Simulation summary

Ba2SrFeO6 in I4/m was studied in r²SCAN (remark: doubtful: the cell is unstable against strain in DFT), where its isotropic shear modulus μ (Hill approximation) equals 43.75 GPa, its Young's modulus (Voigt–Reuss–Hill average) equals 116.2 GPa, its C11 equals 167.4 GPa, its C12 equals 110.5 GPa, its C13 equals 58.52 GPa and its C33 equals 219.7 GPa.

In4SiGeS10 in P1 was studied in PET-OMat-S (machine-learned potential), where its isotropic shear modulus μ (Hill approximation) equals 10.98 GPa, its Young's modulus (Voigt–Reuss–Hill average) equals 27.06 GPa, its highest phonon frequency at q = 0 for the cell used in the calculation equals 553.1 cm-1, its alloy formation enthalpy from the P1 parent compounds In2GeS5 and In2SiS5 equals 0.090 meV/atom, its Voigt-Reuss-Hill Poisson ratio ν_VRH equals 0.233 and its polycrystalline P-wave velocity equals 3.178 km/s.

Zr6RuTeSe in P-6 was studied in PET-OMat-S (machine-learned potential), where its isotropic shear modulus μ (Hill approximation) equals 43.60 GPa, its Young's modulus (Voigt–Reuss–Hill average) equals 115.4 GPa, its highest phonon frequency at q = 0 for the cell used in the calculation equals 214.6 cm-1, its alloy formation enthalpy from the P-62m parent compounds Zr6RuTe2 and Zr6RuSe2 equals -0.050 meV/atom, its Voigt-Reuss-Hill Poisson ratio ν_VRH equals 0.323 and its polycrystalline P-wave velocity equals 4.703 km/s.

Within MACE-MPA-0 (machine-learned potential), Zr6Al2P in P-62m is found to have an isotropic shear modulus μ (Hill approximation) of 50.12 GPa, a Young's modulus (Voigt–Reuss–Hill average) of 129.7 GPa, a C11 of 175.8 GPa, a C12 of 71.02 GPa, a C13 of 84.06 GPa and a C33 of 123.7 GPa.

Within PET-OMat-S (machine-learned potential), Ru3Co2Cu in Amm2 is found to have an isotropic shear modulus μ (Hill approximation) of 98.79 GPa, a Young's modulus (Voigt–Reuss–Hill average) of 254.0 GPa, a Voigt-Reuss-Hill Poisson ratio ν_VRH of 0.286, a polycrystalline P-wave velocity of 5.552 km/s, an aggregate shear-wave velocity VS of 3.042 km/s and a Debye temperature from elastic constants of 434.4 K.

Within PET-OMat-S (machine-learned potential), YInGa4N6 in Cm is found to have an isotropic shear modulus μ (Hill approximation) of 72.23 GPa, a Young's modulus (Voigt–Reuss–Hill average) of 185.9 GPa and a Voigt-Reuss-Hill Poisson ratio ν_VRH of 0.287.

Within PET-OMAD-S (machine-learned potential), La5YSb6 in C2/m is found to have an isotropic shear modulus μ (Hill approximation) of 15.49 GPa, a Young's modulus (Voigt–Reuss–Hill average) of 42.19 GPa, a Voigt-Reuss-Hill Poisson ratio ν_VRH of 0.362, a polycrystalline P-wave velocity of 3.366 km/s, an aggregate shear-wave velocity VS of 1.566 km/s and a Debye temperature from elastic constants of 163.4 K.

Within MACE-MPA-0 (machine-learned potential), Ta8V8Fe5Co3 in P422 is found to have an isotropic shear modulus μ (Hill approximation) of 55.44 GPa, a Young's modulus (Voigt–Reuss–Hill average) of 150.3 GPa, a highest phonon frequency at q = 0 for the cell used in the calculation of 254.0 cm-1, an alloy formation enthalpy from the P4/nbm parent compounds TaVCo and TaVFe of 9.224 meV/atom, a Voigt-Reuss-Hill Poisson ratio ν_VRH of 0.355 and a polycrystalline P-wave velocity of 4.674 km/s.

ordered P2Se1.5S1.5 in P21 was studied in PET-OMat-S+D3(BJ) (machine-learned potential) (remark: doubtful: it relaxed to a cell whose proportions differ from the given one's by over 8%), where its isotropic shear modulus μ (Hill approximation) equals 14.10 GPa, its Young's modulus (Voigt–Reuss–Hill average) equals 33.63 GPa, its highest phonon frequency at q = 0 for the cell used in the calculation equals 467.0 cm-1, its alloy formation enthalpy from the P21/c parent compounds P2S3 and P2Se3 equals 3.897 meV/atom and its Voigt-Reuss-Hill Poisson ratio ν_VRH equals 0.193.

Within PET-OMat-S (machine-learned potential), Li8ZnCdN4 in P2/m is found to have an isotropic shear modulus μ (Hill approximation) of 43.09 GPa, a Young's modulus (Voigt–Reuss–Hill average) of 105.7 GPa, a highest phonon frequency at q = 0 for the cell used in the calculation of 652.3 cm-1, a Voigt-Reuss-Hill Poisson ratio ν_VRH of 0.227, a polycrystalline P-wave velocity of 6.212 km/s and an aggregate shear-wave velocity VS of 3.693 km/s.

Within MACE-MPA-0 (machine-learned potential), La4Zn2O in I4/mmm is found to have an isotropic shear modulus μ (Hill approximation) of 23.48 GPa, a Young's modulus (Voigt–Reuss–Hill average) of 61.98 GPa, a C11 of 98.01 GPa, a C12 of 33.74 GPa, a C13 of 43.07 GPa and a C33 of 80.69 GPa.

Cs2NaMnH6 in P-3m1 was studied in MACE-MPA-0 (machine-learned potential), where its isotropic shear modulus μ (Hill approximation) equals 9.32 GPa, its Young's modulus (Voigt–Reuss–Hill average) equals 24.49 GPa, its C11 equals 39.57 GPa, its C12 equals 16.63 GPa, its C13 equals 6.58 GPa and its C33 equals 59.94 GPa.